First-principles data

Q: What does r2SCAN with HSE06 band edges give for substitutional cadmium on the silver site (Cd_Ag) in Ag₆Mo₁₀O₃₃ [P-1] (2i site at (0.49, 0.45, 0.76), in equilibrium with the host's decomposition products) (remark: further charges may be stable)?
A: The defect formation energy ΔHD,q (q = 0, EF = EV) is 1.04 eV.